HSE06 on r²SCAN geometries gives a Zn atom (bonded to 5 O at 1.96 to 2.19 Å) in amorphous indium-zinc oxide (2:1 In:Zn) (melt-quench model no. 4, without defects) (remark: such values missed their lab check; a learned potential made the glass) a QCC C_Q for Zn-67 of -19.0 MHz. DFT-PBEsol gives an individual Ir adatom on Au(111) at +3% (tensile) in-plane biaxial strain (remark: not checked against measurements; the adatom is metastable, as it's lower once it enters or rearranges the surface; functionals disagree on its spin) a lowest hopping diffusion barrier of 0.194 eV and an E_exch, barrier for swapping with a top-layer atom of 0.060 eV. r²SCAN+rVV10 predicts that CF₂ on alpha-cristobalite SiO₂(101) bearing 4.9 surface Si-H bonds per nm² (coverage 0.61 per nm², reacted: CHF2 (with H from the surface, on Si)) (remark: not checked against measurements; other products may be lower) has an energy change on reactive adsorption of the gas-phase molecule (negative if exothermic) of -2.74 eV. PBE0-D3(BJ)/SMD//B3LYP-D4 gives aqueous Hf-O scission with H₃PO₄ as the etching species (Hf(OH)₃-OHf(OH)₃ cluster for HfO₂) (extra explicit waters: 4, etchant: 1 M, path: new group binds to the metal first) (remark: this method missed its lab check; the change with temperature is unreliable; the metal has fewer neighbors than in many solids, so may react far more easily than its film; the metal may hold too few waters; ωB97M-V's barriers on metals are below measured ones; forms with a further bridge, which can be much lower, were left out) a lg(k/s⁻¹) per bond from Eyring theory at 80 °C and c(etchant) = 1 mol/L of 6.0 and a lg(k/s⁻¹) per bond from Eyring theory at 160 °C and c(etchant) = 1 mol/L of 7.3. DD-PBE0 on HSE06 geometries gives the point defect Taᵢ in α-aluminium oxide (space group R-3c) (charge +1, spin 1, about S6 symmetry, nucleus: Al with 6 O at 1.83 to 1.98 Å, 3.69 Å from the atom with the most spin, mean of 6 alike) (remark: the sign means little, as η is near 1) an e²qQ/h of ²⁷Al of 3.25 MHz. DFT-r2SCAN predicts that Au on Si's site next to interstitial C in diamond cubic Si (space group Fd-3m) (net spin 0 μB at charge -1 and 1 μB at charge -2) (remark: the same atoms are lower as another defect; the spin is unsure; may be a broken-symmetry spin state; one charge would lose its carrier to a band; this method missed its lab check) has a (-1/-2) thermodynamic transition level above the valence band edge of 0.84 eV and a (-1/-2) thermodynamic transition level below the conduction band edge of -0.07 eV. DFT-r2SCAN gives Tl-doped 4H-SiC (P6₃mc, 1.3×10²¹ cm⁻³, 2.78% of C sites substituted) (periodic array of neutral dopants, site beside 4 Si (hexagonal), at the undoped r2SCAN lattice, a competing form, moved to the site beside 4 Si (quasi-cubic), site symmetry 3m) (remark: not checked against measurements) an excess energy over the preferred structure with the dopant on a site of 3m symmetry of 0.14 eV, a mean bond distance between the thallium atom and its first neighbours of 2.282 Å, a min. NN distance of Tl of 2.258 Å, a longest Tl nearest-neighbor bond length of 2.290 Å, a displacement of the Tl atom from its ideal lattice site of 0.08 Å and a net magnetisation per impurity atom of 0.65 μ_B. HSE06 on r²SCAN geometries gives a recoiling Ga atom in InGaAs2 (CuAu-ordered zinc blende structure, bonded to 4 As, 144-atom cell at 0 K, kicked along [0.79 -1 -0.08], 30° from pointing at a bonded neighbour, on a line that passes 0.6 Å from the Ga atom 4.1 Å ahead, one trajectory after a recoil of 13.1 eV) (remark: not checked against measurements) a stored energy E_stored of the displacement damage after structural relaxation of 4.89 eV. r²SCAN on r²SCAN+rVV10 geometries gives an unsupported 6-cation-layer ZrO₂ (111) slab cleaved from the monoclinic P21/c phase (clean, 1 Si-for-Zr substitution per surface cell of 49 Å², dopants in the second cation layer) (remark: the same calculation in r2SCAN+rVV10 missed its lab check) a dopant segregation energy referenced to the film's central layers (negative when segregation is favoured) of -0.521 eV per Si. harmonic transition-state theory on r²SCAN+rVV10//rev-vdW-DF2 gives the splitting of surface-bound Si₂Cl₆ into surface-bound SiCl₂SiCl₃ and Cl on the Co/Si-terminated (100) face of CoSi already carrying 3.4 PF₃ adsorbates per square nanometer (surface cell area 1.17 nm²) (remark: the same calculation in rev-vdW-DF2 missed its lab check on clean surfaces' barriers; the slab's lower magnetic state isn't used; may be too fast, as any rise to the separated fragments isn't counted) a log10 of the forward rate coefficient in s⁻¹ at 200 °C of 11.0, a log10 of the forward rate coefficient in s⁻¹ at 300 °C of 11.3, a log10 of the forward rate coefficient in s⁻¹ at 400 °C of 11.5 and a log10 of the reactive sticking probability at 300 °C, assuming no blocking by the layer of 0.0. PW6B95-D3(BJ)//ωB97X-D3(BJ) predicts that the reactant-side complex (gas-phase protolysis, GaF₃ + HBr → GaBrF₂ + HF) (singlet state) (remark: not checked against measurements) has a relative enthalpy ΔH at 298 K (isolated reactants taken as zero) of -43.6 kJ/mol. transition-state theory with Eckart tunneling on PW6B95-D3(BJ)//ωB97X-D3(BJ) gives the gas-phase reaction HfCl4 + SiH3OSiOSiH3 → Hf(SiCl(OSiH3)2)Cl3 (second reactant: a molecular model of a twofold Si, which is a silylene; surface modeled: silica) (remark: not checked against measurements; overstated, as the saddle lies below the reactants) a log10(k_∞/cm³ molecule⁻¹ s⁻¹) at 300 °C of -11.7 and a log10(k_∞/cm³ molecule⁻¹ s⁻¹) at 400 °C of -12.2. transition-state theory on r²SCAN+rVV10 gives the reaction Si-Si + HCl → Si-Cl + H-Si of one molecule with one Si-Si bond in a-Si:H (10% H, H₁₂Si₁₀₈ cell) (one bond picked for low E_TS, r = 2.29 Å, attacked Si coordination: 4 Si, leaving Si coordination: 4 Si at 62°/111°/138° to the bond) (remark: not checked against measurements; a learned potential made the glass; may be several orders of magnitude too high; the attacked bond doesn't fully break; no tunnelling or back reaction) a log₁₀ of the elementary-step rate constant in s⁻¹ once the molecule has reached the bond, at 25 °C of 12.1. RPBE on rescaled r²SCAN geometries gives sulfur trapped by the vanadium vacancy in hexagonal VSi₂ (vanadium disilicide) (space group P6₂22) (S adjacent to 6 Si and 1 V, including the cost of creating the V vacancy, relative to gas-phase S₂ and pure vanadium) (remark: not checked against measurements) a solution energy E_sol excluding zero-point energy of 4.21 eV and a zero-point-corrected dissolution energy (zero-point term from r²SCAN) of 4.25 eV. r²SCAN+rVV10 gives the reaction Y-O + HCl → Y-Cl + H-O of one molecule with one Y-O bond in amorphous Y₂O₃ network (product, typical 2.16 Å bond, attacked Y [5 O], leaving O [4 Y, 103°, 116° and 137° to the bond]) (remark: a learned potential made the glass; other bonds change too; the molecule falls apart with no barrier; the attacked bond doesn't fully break) an Y···O separation of the attacked centre and the leaving atom of 2.49 Å, a distance from the molecule-derived Cl to the attacked Y site of 2.74 Å, a separation between the incoming molecule's Cl and the transferred H of 2.04 Å and an O···H distance (leaving atom to transferred atom) of 0.97 Å. r²SCAN on HSE06 geometries gives an As(N)-Mg(Ga) pair in hexagonal gallium mononitride (charge 0, spin 1/2, about C3v symmetry, nucleus: Ga with 3 N at 1.92 to 1.94 Å and 1 As at 2.29 Å, 2.29 Å from the atom with the most spin, mean of 3 alike) an e²qQ/h for ⁶⁹Ga of 11.5 MHz and a spin-up minus spin-down electron count in the atom's Voronoi cell of 0.013 electrons. ωB97M-V/SMD//B3LYP-D4 gives Si–Si bond scission by HF₂⁻ in water for the silicon model cluster SiH₂(SiH₃)–SiH₃ (without additional explicit water molecules, etchant 1 mol L⁻¹, associative route) (remark: this method missed its lab check; with so few waters the separated reactants lie too high, so the etchant seems too reactive) an electronic energy of the reactant complex relative to the isolated reactants of -14.2 kJ/mol, a ΔE‡_el (separated reactants → TS1, Si-F bond formation) of 35.6 kJ/mol, an E_el(INT1, adduct) − E_el(separated reactants) of 13.3 kJ/mol, an electronic energy of TS2 (Si–Si bond cleavage) relative to separated reactants of 36.5 kJ/mol, an electronic energy change from the isolated reactants to the second intermediate (bond cleaved, center bearing a new group) of 35.5 kJ/mol and an electronic energy of the third saddle point (H transfer) relative to the separated-reactant limit of 42.7 kJ/mol. DD-r²SCAN predicts that a Sn(Ga)-V(As) pair in zinc-blende gallium monoarsenide (space group F-43m) (charge-state-specific ground-state geometry) has a (+2/0) thermodynamic transition level above the valence band edge of 0.62 eV, a linear pressure coefficient of ε(+2/0) − E_VBM of -55 meV/GPa and a pressure dependence of the (+2/0) level depth below E_C, d(E_C − E_T)/dP of 169 meV/GPa. transition-state theory on rev-vdW-DF2//r²SCAN+rVV10 gives the etch step (*Ge)2GeBr2 + HCl(g) → (*Ge)GeBr2Cl + *GeH (HCl breaking the Ge-Ge back bond; once the site has reacted with 1 Br2) on dimerized Ge(100)-(2×1) with one terminal Ge-Br bond per dimer atom (1.28 nm² surface cell) (remark: r2SCAN+rVV10 missed its lab check on barriers; includes the strain of a crowded layer; one ligand starts as a bridge to another atom; other bonds change too) a log10(r/s⁻¹) for barrier crossing per vacant site from the gas at 1 Torr and 25 °C of -9.9, a log10(r/s⁻¹) for barrier crossing per vacant site from the gas at 1 Torr and 250 °C of -4.3 and a log10(r/s⁻¹) for barrier crossing per vacant site from the gas at 1 Torr and 600 °C of -1.2. PBEsol ΔSCF on r²SCAN+rVV10 geometries gives a surface Pt atom (bonded to 9 Pt, and to F of the adsorbate; level with the adsorbate-free surface's top heavy atom; one of 2 alike) beside reacted ClF3 (split into ClF (on Pt) and 2 × F (on Pt)) on bare (111)-oriented platinum surface (θ = 0.94 nm⁻²) (remark: its lab check passed, but had no case like this; other products may be lower) a Pt 4f7/2 binding energy (referenced to the Fermi level, calibrated to one measured line) of 71.21 eV and a Pt 4f7/2 chemical shift referenced to the substrate's own Pt 4f7/2 line of 0.15 eV. r²SCAN with half a core hole predicts that an O atom (neighbours Ga at 1.82 Å (which has 4 O), Zn at 2.00 Å (4 O), In at 2.16 Å (5 O), In at 2.40 Å (6 O)) in amorphous InGaZnO_x (In/Ga/Zn molar ratio 2/1/2) (sample 7, generated by quenching, no defect introduced, smeared by 1 eV, energy axis anchored to the peak position measured for ZnO) (remark: not checked against measurements; a learned potential made the glass) has an O K-edge absorption cross section at the 1st of 2 peaks of 0.85 Mb and a X-ray absorption cross-section σ at the 2nd of 2 O K-edge peaks of 1.09 Mb. RPBE//r²SCAN+rVV10 predicts that the reaction Hf(NMe2)4 → Hf(NMe2)3* + NMe2* (dissociative adsorption) on Mo(110), with half a layer of O in threefold hollows (2×1) (1.12 nm² cell) (remark: not checked against measurements) has a reaction energy from separated reactants to product of 0.56 eV and an energy of reaction from isolated reactants to product, at the best site identified of 0.03 eV. r²SCAN-D4//ωB97X-D3(BJ) gives the bimolecular oxidative-addition reaction between RhCl(CO)(g) and PH₃(g) producing RhH(PH₂)Cl(CO)(g) (remark: the same calculation in ωB97M-V missed its lab check on activation energies) an activation enthalpy ΔH‡ at 298 K for the singlet pathway from isolated reactants of -101.4 kJ/mol. DFT-HSE06 predicts that polar orthorhombic Hf₀.₂₅Zr₀.₇₅O₂ (space group 29) with a cation-site Si fraction of 3.12% (zero stress, one Zr₂₄Hf₇SiO₆₄ special quasirandom structure (SQS)) (remark: not checked against measurements) has a unit-cell dimension a of 5.282 Å, a unit-cell parameter b of 5.038 Å and a unit-cell edge c of 5.065 Å. HSE06 on r²SCAN geometries gives a Zn atom (bonded to 5 O; 3.15 Å from the defect) at interstitial H (charge +1; as a hydroxyl; nearest metals Zn at 2.5 Å, Ga at 2.5 Å, Zn at 2.6 Å, Zn at 2.9 Å and Zn at 3.1 Å) in amorphous Ga-Zn oxide (Ga:Zn = 1:2) (remark: such values missed their lab check; a learned potential made the glass) a QCC C_Q for Zn-67 of 16.8 MHz. DD-PBE0 on HSE06 geometries gives a Fe(Ga)-S(O) pair in β-gallia (charge 0, spin 5/2, on the O site with 3 Ga at a mean 1.91 Å and the Ga site with 6 O at a mean 2.00 Å, about C1 symmetry, nucleus: Ga with 4 O at 1.83 to 1.86 Å, 3.35 Å from the atom with the most spin) an e²qQ/h for ⁶⁹Ga of -14.7 MHz and a spin-up minus spin-down electron count in the atom's Voronoi cell of 0.005 electrons. r²SCAN+rVV10//rev-vdW-DF2 gives SiCl₄* → SiCl₃* + Cl* on Si-terminated TaSi₂(10-12) with 11.8 Si/nm² preadsorbed (surface cell area 1.53 nm²) (remark: the same calculation in rev-vdW-DF2 missed its lab check on clean surfaces' barriers; DFT didn't follow the whole path; it binds differently on the clean surface) a difference in gas-referenced transition-state energy between the covered and clean surfaces (covered − clean) of 0.03 eV. harmonic transition-state theory on RPBE//rev-vdW-DF2 gives the surface reaction CH₂CO_ads → CH₂C_ads + O_ads on single-crystal Rh(100) a log10 of the forward rate coefficient in s⁻¹ at 200 °C of 0.9, a log10 of the forward rate coefficient in s⁻¹ at 300 °C of 3.1, a log10 of the forward rate coefficient in s⁻¹ at 400 °C of 4.6, a common logarithm of the rate constant of the back reaction in s⁻¹ per site, at 300 °C and unit coverages of 2.8 and a log10 of the reaction probability per gas-surface collision at 300 °C of -4.9. r²SCAN+rVV10//rev-vdW-DF2 predicts that the reaction N(CH3)2* → CH3NCH2* + H* on Si-terminated NbSi2(10-12) precovered with 13.7 Si per nm² (1.53 nm² cell) (remark: not checked against measurements; the surface itself rearranges; the layer rearranges into a higher form than its reference, and a lower one may exist; the layer rearranges into a lower form than its reference; the layer has a lower arrangement that the search missed) has a ΔE of reaction with adsorbates at infinite separation of -0.12 eV. r²SCAN+rVV10 gives Hf₀.₅Zr₀.₅O₂ (polar orthorhombic, No. 29) doped with Ba and Ta on 6.25% and 12.5% of the cation sites respectively (unstressed, one Hf₁₃Zr₁₃Ta₄Ba₂O₆₄ SQS, uniform polarization inversion, SA-type oxygen displacement across the cation planes, Pbcm structure on the path) a transition-state volume per cation of 33.79 Å^3 and a calculated VBM–CBM gap (at the transition state) of 3.75 eV. DFT-r2SCAN predicts that interstitial H (charge -1; with two electrons trapped on metals) in amorphous InGaZnO_x (In/Ga/Zn molar ratio 3/1/1) (remark: not checked against measurements; a learned potential made the glass; with the core hole its sign may differ; most sites may ionize in a larger cell; some sites aren't minima in HSE06; most sites include a lasting rearrangement of the glass; most sites are probably less stable than at charge +1) has a scatter (1σ) of the initial-state O 1s binding-energy shift among 33 sites, each averaged over the non-hydroxyl O within 4 Å of the defect, relative to the same atoms without it of 0.10 eV. ωB97M-V//r²SCAN+rVV10 gives the reaction Mg* + Cl* + CH3SH(g) → Mg(SCH3)* + HCl(g) at a top Mg atom (originally bonded to 5 Cl) on MgCl₂ surface with (10-14) orientation (1.56 nm² surface cell) (remark: not checked against measurements) a ligand uptake energy (negative = exothermic) of 0.65 eV.